| Compound | Space group | Theory | Result |
|---|---|---|---|
| KBi | Cmcm | r2SCAN with spin-orbit coupling | r2SCAN+SOC band gap 0.00 eV; topological E_g (r2SCAN) 0.00 eV |
| LiGaSn2 | Imma | r2SCAN with spin-orbit coupling | r2SCAN+SOC band gap 0.00 eV; topological E_g (r2SCAN) 0.00 eV |
| cadmium(II) oxide | Fm3̄m, cubic | r2SCAN with spin-orbit coupling | r2SCAN+SOC band gap 0.08 eV; topological E_g (r2SCAN) 0.00 eV |
| Bi₂MgTe₄ | R3̄m, rhombohedral | r2SCAN with spin-orbit coupling | r2SCAN+SOC band gap 0.13 eV; topological E_g (r2SCAN) 0.13 eV |
| KSnSb | R3̄m, rhombohedral | r2SCAN with spin-orbit coupling | r2SCAN+SOC band gap 0.57 eV |